Simulation summary

Cd3Al3Sb2AsSe3 [Cm] | AM05 (remark: doubtful: it includes the strain energy of another functional's geometry) | mixing enthalpy with respect to R3m CdAlAsSe and R3m CdAlSbSe: -0.286 meV/atom